First-principles data

the gas-phase insertion HfF4 + SiHCl → Hf(SiHClF)F3 by r2SCAN-D4//ωB97X-D3(BJ) (remark: the same calculation in ωB97M-V missed its lab check on activation energies) → ΔHTS (298 K, singlet, step 2 of 2, vs. separated reactants) -94.6 kJ mol⁻¹
protolytic elimination of HI from Ta(NH2)I4 + NH3 to form Ta(NH2)2I3 in the gas phase by r2SCAN-D4//ωB97X-D3(BJ) (remark: the same calculation in ωB97M-V missed its lab check on activation energies) → ΔHTS (298 K, singlet, step 1 of 2, vs. separated reactants) -2.0 kJ mol⁻¹
gas-phase ligand exchange NbCp(CO)4 + AlH3 → NbH(CO)4 + AlH2Cp by ωB97M-V//ωB97X-D3(BJ) (remark: not checked against measurements) → ΔHTS (298 K, singlet, step 1 of 2, vs. separated reactants) 61.1 kJ mol⁻¹
gas-phase ligand exchange Ni(dmap)2 + Si2H6 → NiH(dmap) + CH3N(CH3)CH2CH(CH3)OSiH2SiH3, dmap: 1-dimethylamino-2-propoxide by ωB97M-V//ωB97X-D3(BJ) (remark: not checked against measurements) → enthalpy of the transition state at 298 K relative to the separated reactants for step 2 of 2 on the triplet pathway 1.8 kJ mol⁻¹
the gas-phase insertion AlCl3 + GeH2 → Al(GeH2Cl)Cl2 by ωB97M-V//ωB97X-D3(BJ) (remark: this method missed its lab check on activation energies) → ΔHTS (298 K, singlet, step 2 of 2, vs. separated reactants) -95.8 kJ mol⁻¹
ligand redistribution Mo(CH2CHCH2)4(g) + AlH3(g) → MoH(CH2CHCH2)3(g) + AlH2(CH2CHCH2)(g) by r2SCAN-D4//ωB97X-D3(BJ) (remark: not checked against measurements; a lower saddle may exist; one step's saddle wasn't found in DFT) → ΔHTS (298 K, singlet, step 1 of 2, vs. separated reactants) 5.3 kJ mol⁻¹
gas-phase addition of BCl3 to VOCl3 to form V(BCl2O)Cl4 by r2SCAN-D4//ωB97X-D3(BJ) (remark: not checked against measurements) → ΔHTS (298 K, singlet, step 2 of 2, vs. separated reactants) 29.7 kJ mol⁻¹
gas-phase reaction Ru(C2H5)Cp(CO)2 + Si(O)(OSiH3)2 → Ru(OSi(OSiH3)2(CH2CH3))Cp(CO)2, second reactant: a molecular model of a silanone, which is an Si=O; surface modeled: silica by r2SCAN-D4//ωB97X-D3(BJ) (remark: not checked against measurements) → ΔHTS (298 K, singlet, step 1 of 2, vs. separated reactants) 2.7 kJ mol⁻¹
gas-phase addition of BCl3 to CrO2Cl2 to form CrO(BCl2O)Cl3 by r2SCAN-D4//ωB97X-D3(BJ) (remark: not checked against measurements; part of the path wasn't followed, so the barrier may be higher) → ΔHTS (298 K, singlet, step 2 of 2, vs. separated reactants) 34.5 kJ mol⁻¹
gas-phase ligand exchange NbCp(CO)4 + AlCl3 → NbCl(CO)4 + AlCpCl2 by PW6B95-D3(BJ)//ωB97X-D3(BJ) (remark: not checked against measurements; one step's saddle wasn't found in DFT) → ΔHTS (298 K, singlet, step 1 of 2, vs. separated reactants) 44.6 kJ mol⁻¹
ligand redistribution W(CH3)6(g) + Zn(C2H5)2(g) → W(C2H5)(CH3)5(g) + Zn(C2H5)(CH3)(g) by PBE0-D3(BJ)//ωB97X-D3(BJ) (remark: not checked against measurements) → ΔHTS (298 K, singlet, step 2 of 2, vs. separated reactants) 16.0 kJ mol⁻¹
gas-phase reaction Hf(CH3)2Cp2 + HOSiH2OSiH2OH → Hf(OSiH2OSiH2OH)(CH3)2Cp + CpH, path: direct proton transfer from the second OH; second reactant: a molecular model of a pair of neighbouring silanols; surface modeled: silica by PW6B95-D3(BJ)//ωB97X-D3(BJ) (remark: not checked against measurements; part of the path wasn't followed, so the barrier may be higher) → ΔHTS (298 K, singlet, step 1 of 2, vs. separated reactants) 45.6 kJ mol⁻¹
gas-phase oxygen transfer Ir(EtCp)(CO) + N2O → IrO(EtCp)(CO) + N2 by ωB97M-V//ωB97X-D3(BJ) (remark: this method missed its lab check on activation energies; strong spin-orbit coupling is left out; a far lower saddle may exist) → ΔHTS (298 K, singlet, step 1 of 2, vs. separated reactants) -28.8 kJ mol⁻¹
abstraction reaction RhCl3 + GeH3 → RhCl2 + GeH3Cl in the gas phase by ωB97M-V//ωB97X-D3(BJ) (remark: this method missed its lab check on activation energies; a ground state's spin is unsure) → enthalpy of TS 1 of 2 at 298 K relative to the separated reactants, doublet surface -227.1 kJ mol⁻¹